With r2SCAN, we obtain for Mg5Pd4Fe (P4/mmm) (remark: doubtful) an electronic density of states near the Fermi level (within about 0.2 eV) of 0.372 states/eV per atom.

Calculations on HfSi (P63/mmc) with MS-PBEl yield an electronic density of states near the Fermi level (within about 0.2 eV) of 0.167 states/eV per atom, a mean Fermi velocity ⟨v_F⟩ of 4.596 10⁵ m/s and a total energy with respect to the Pnma structure of 718.7 meV atom⁻¹.

With r2SCAN, we obtain for CuAl2-type FeGe2 (uniaxial ε_[100] = +3%, ε_⊥ = 0) (remark: doubtful: the average over energy may be far from the value at the Fermi level itself, and can even change the other way) an electronic density of states near the Fermi level (within about 0.2 eV) of 0.380 states/eV per atom.

Calculations on HfCoNiSi3 (R3m) with WC yield an electronic density of states near the Fermi level (within about 0.2 eV) of 0.349 states/eV per atom.